{"compound": "alpha-cristobalite SiO2 (101) surface carrying 4.9 × 10¹⁴ single silanols/cm²", "system": "band of the Y-O stretch of OH bonded to Y (one mode per cell) at the reacting site before the step Y-O-H* + HfCl4 → Y-O-HfCl3* + HCl (earlier: YCp3 binds at O-H and loses Cp as CpH, then H2O replaces the grafted group's Cp with OH, releasing CpH (twice)), 1.6 nm² supercell", "method": "r2SCAN+rVV10", "remark": "one OH had gained or lost an atom beforehand, which the equation doesn't show; noisy force constants", "Cartesian force constant between the bond's two atoms (along the bond) [eV/Å²]": 17.0}
{"compound": "a-InGaZnO (In:Ga:Zn = 4:2:3)", "system": "In atom (with a share of the trapped electrons; neighbours O at 2.13, 2.18, 2.36, 2.38 and 2.58 Å; nearest metal In at 2.84 Å; 1.78 Å from the defect) at an O vacancy holding one H (charge -1; as H on metal; the missing O was bonded to 2 In and 1 Ga; nearest metals In at 1.8 Å, In at 1.8 Å, Ga at 2.1 Å, In at 3.1 Å and Ga at 3.2 Å)", "method": "LAK on r2SCAN geometries", "remark": "such values missed their lab check, which had only other elements; a learned potential made the glass; it may ionize in a larger cell; metals trap two of the electrons, and in HSE06 such forms are almost never as stable as charge +1", "quadrupole coupling C_Q of ¹¹⁵In [MHz]": 234, "field-gradient asymmetry η": 0.59}
{"compound": "carbon-doped c-BN (F-43m) (C on 3.12% of N sites, 2.7×10²¹ C atoms per cm³)", "system": "neutral dopants in a periodic supercell, lattice constants fixed at the undoped r2SCAN values, -43m site symmetry, without SOC", "method": "HSE06 on r2SCAN geometries", "remark": "this method missed its lab check; another form is close in energy, and other methods may prefer it", "calculated change in the band gap (undoped host with as many holes in jellium) [eV]": -0.022, "optical effective mass (undoped host with as many holes in jellium) [m_e]": 0.692, "unscreened plasma energy (undoped host with as many holes in jellium) [eV]": 2.30}
{"compound": "Si(100)-(2×1), with one OH and one H on each dimer, and every OH on the same side of the row", "system": "surface O atom (bonded to Si, and to Si of the adsorbate; 0.1 Å below the adsorbate-free surface's top heavy atom; one of 2 alike) beside the adsorbed product of the step O-H* + O-SiH2Cl* → (O)2SiH2* + HCl (earlier: SiH2Cl2 binds at O-H and loses Cl as HCl), coverage 0.85 per nm²", "method": "r2SCAN on r2SCAN+rVV10 geometries", "remark": "the surface is metastable, as it has a lower form; the product may have lower forms", "Bader charge of O (ground state) [e]": -1.64, "Bader charge of O (with the core hole, counting its charge) [e]": -0.95}
{"compound": "amorphous In2O3", "system": "In atom (neighbours O at 2.12, 2.12, 2.14, 2.20, 2.25 and 2.38 Å; nearest metal In at 3.32 Å; 2.42 Å from the defect) at interstitial H (charge +1; as a hydroxyl; nearest metals In at 2.4 Å, In at 2.6 Å, In at 2.7 Å, In at 2.9 Å and In at 3.0 Å)", "method": "HSE06 ΔSCF on r2SCAN geometries", "remark": "not checked against measurements; a learned potential made the glass; without the cell's charged background, about 0.2 eV higher per unit of positive charge", "core-level In 3d binding-energy shift (relative to its element's mean in the defect-free film) [eV]": 0.07}
{"compound": "trimolybdenum silicide", "space_group": "Pm-3n", "system": "germanium diffusion via vacancies, substitutional on the Mo site, paired with V_Mo", "method": "DFT (r2SCAN)", "remark": "not checked against measurements; an upper bound; activation energies built on it missed their lab check", "migration barrier (in all three dimensions) [eV]": 2.19, "top of the highest hop in which the guest moves (above the lowest guest-vacancy pair) [eV]": 0.68}
{"compound": "Co(0001) (clean surface)", "system": "O atom (bonded to C, and to 2 Co of the surface) of intact adsorbed EtCOOH, surface coverage 1.19 nm⁻²", "method": "r2SCAN on r2SCAN+rVV10 geometries", "Bader charge of O (ground state) [e]": -1.25, "Bader charge of O (with the core hole, counting its charge) [e]": -0.79, "adsorbate's gain of Bader electrons with the core hole (which overstates the charge transfer)": 0.75}
{"compound": "the gas-phase ligand exchange InHCl2 + AlH3 → InH2Cl + AlH2Cl", "method": "CCSD(T)//ωB97X-D3(BJ)", "remark": "not checked against measurements", "reaction enthalpy at 298 K [kJ/mol]": -54.2}